* CdZnSn$_2$Sb$_4$ [I$\bar{4}$], under uniaxial strain of -3% in the [100] direction: MACE-MPA-0 (machine-learned potential) energy relative to the unstrained cell 1.927 meV/atom, uniaxial stress, positive in tension -0.573 GPa
* Hf$_3$TiS$_8$, atomically thin sheet, biaxial strain ε$_∥$ = -2%: MACE-MPA-0+D3(BJ) (machine-learned potential) energy relative to the unstrained cell 10.48 meV/atom, mean in-plane stress, positive in tension -2.403 N/m
* AlMoCo$_6$ [P$\bar{6}$m2], (11$\bar{2}$0) biaxial strain, ε = -0.8%: SevenNet-l3i5 (machine-learned potential) energy relative to the unstrained cell 1.222 meV/atom, mean in-plane stress, positive in tension -2.125 GPa
* PbGePBr [Pmn2$_1$], (010) biaxial strain, ε = -2%: rev-vdW-DF2 energy relative to the unstrained cell 5.057 meV/atom, mean in-plane stress, positive in tension -1.593 GPa
* Sr$_2$HfTiO$_6$ [Pmm2], (001) biaxial strain, ε = -1.5%: DFT (r2SCAN) energy relative to the unstrained cell 7.258 meV/atom, mean in-plane stress, positive in tension -5.684 GPa
* TaMoCo4Ni2 [Amm2], +1.6% biaxial strain in the (010) plane, other dimensions held: PET-OMat-S (machine-learned potential) energy relative to the unstrained cell 9.595 meV/atom, mean in-plane stress, positive in tension 7.789 GPa
* PbSiGe$_2$ [R3m], -3% biaxial strain in (11$\bar{2}$0), no Poisson relaxation: DFT (PBE) energy relative to the unstrained cell 19.62 meV/atom, mean in-plane stress, positive in tension -4.032 GPa
* TaW$_3$Ag [Cm], under uniaxial strain of +2% in the [001] direction: PET-OMAD-S (machine-learned potential) energy relative to the unstrained cell 5.639 meV/atom, uniaxial stress, positive in tension 5.488 GPa
* In$_4$AlGaAs$_4$Sb$_2$ [P3m1], under uniaxial strain of -2.4% in the [1$\bar{1}$00] direction: PET-OMAD-S (machine-learned potential) energy relative to the unstrained cell 3.593 meV/atom, uniaxial stress, positive in tension -1.657 GPa
* CaBaHfZrO$_6$ [Pm], under uniaxial strain of +1% in the [100] direction: DFT (r2SCAN) energy relative to the unstrained cell 0.694 meV/atom, uniaxial stress, positive in tension 1.809 GPa
* WP2 [Cmc21], +2% uniaxial strain along [010], other dimensions held: PET-MAD-S 1.6 (machine-learned potential) energy relative to the unstrained cell 6.759 meV/atom, uniaxial stress, positive in tension 7.295 GPa
* Ti4InAlN2 [P-6m2], +2.4% biaxial strain in the (11-20) plane, other dimensions held: PET-OMAD-S (machine-learned potential) energy relative to the unstrained cell 15.77 meV/atom, mean in-plane stress, positive in tension 7.372 GPa
* zinc-blende GaAs [F-43m], +1% biaxial strain in the (001) plane: rev-vdW-DF2 energy relative to the unstrained cell 1.482 meV/atom, mean in-plane stress, positive in tension 0.992 GPa
* InGa7P8 [P3m1], +2% biaxial strain in the (0001) plane: PET-OMat-S (machine-learned potential) energy relative to the unstrained cell 8.878 meV/atom, mean in-plane stress, positive in tension 3.127 GPa
* SrPbZrTiO$_6$ [Pmm2], ε = +3% along [001], all other strain components zero: PET-MAD-S 1.6 (machine-learned potential) energy relative to the unstrained cell 4.677 meV/atom, uniaxial stress, positive in tension 3.290 GPa
* LuNiFeO4 [R3m], +3.6% biaxial strain in the (0001) plane, other dimensions held: PET-OMat-S (machine-learned potential) energy relative to the unstrained cell 32.57 meV/atom, mean in-plane stress, positive in tension 10.83 GPa
* Ga$_2$AlPAs$_2$ [I$\bar{4}$m2], under uniaxial strain of +1.5% in the [100] direction: PET-OMAD-S+D3(BJ) (machine-learned potential) energy relative to the unstrained cell 1.557 meV/atom, uniaxial stress, positive in tension 1.549 GPa
* Ni$_3$AgIn$_6$ [P3m1], (11$\bar{2}$0) biaxial strain, ε = -2.4%: DFT (PBEsol) (remark: doubtful) energy relative to the unstrained cell 13.12 meV/atom
* P4S5 [P21/m], +5.4% shear strain between [100] and [010]: r2SCAN+D3(BJ) energy relative to the unstrained cell 2.157 meV/atom, shear stress 0.553 GPa
* CaMg$_2$Sb$_2$ [P$\bar{3}$m1], (0001) biaxial strain, ε = +0.75%: PET-OMAD-S+D3(BJ) (machine-learned potential) energy relative to the unstrained cell 0.940 meV/atom, mean in-plane stress, positive in tension 0.749 GPa
* GeSnS$_2$Se$_2$, atomically thin sheet, biaxial strain ε$_∥$ = -1.2%: DFT (PBEsol) energy relative to the unstrained cell 3.670 meV/atom, mean in-plane stress, positive in tension -1.237 N/m
* WTiC [Pna2$_1$], (001) biaxial strain, ε = +0.75%: MACE-MPA-0 (machine-learned potential) energy relative to the unstrained cell 2.001 meV/atom, mean in-plane stress, positive in tension 3.332 GPa
* CaSrO4 [I422], +3% uniaxial strain along [001], other dimensions held: vdW-DF2 energy relative to the unstrained cell 8.208 meV/atom, uniaxial stress, positive in tension 6.312 GPa
* low cristobalite (SiO$_2$), (001) biaxial strain, ε = +1.2%: BKS (force field) energy relative to the unstrained cell 0.894 meV/atom, mean in-plane stress, positive in tension 0.927 GPa